Computed values

crystal, space group, case, functional, remark, result
stannite Cu2CdSnS4, -, Eu substituting for Cd, r2SCAN with HSE06 band edges, -, number of singly occupied orbitals in the 0 charge state 7
ZnTiF6, R-3, O substituting for F, r2SCAN with HSE06 band edges, -, number of singly occupied orbitals in the +2 charge state 1; number of singly occupied orbitals in the +1 charge state 2; number of singly occupied orbitals in the 0 charge state 1; number of singly occupied orbitals in the -1 charge state 0.00
scheelite-type SrZnF4, -, S substituting for F, r2SCAN with HSE06 band edges, further charges may be stable, number of singly occupied orbitals in the +3 charge state 0.00; number of singly occupied orbitals in the +1 charge state 0.00; number of singly occupied orbitals in the 0 charge state 1; number of singly occupied orbitals in the -1 charge state 0.00
Na14Mg2Te9, P-3, "Sb substituting for Te, Wyckoff site 6g, x = 0.05, y = 0.69, z = 0.66", r2SCAN+rVV10 with HSE06 band edges, -, number of singly occupied orbitals in the +3 charge state 0.00; number of singly occupied orbitals in the +1 charge state 0.00; number of singly occupied orbitals in the 0 charge state 1; number of singly occupied orbitals in the -1 charge state 0.00